Formula	Method	Remark	Wad (capped at 2γ_metal) [J/m2]
Ca(111)/δ-MoN-type MoN(0001) stack	r2SCAN+rVV10	this method failed its lab check	1.25
Pb(001)/B-terminated CuAl2-type Mo₂B(001) stack	r2SCAN+rVV10	-	1.07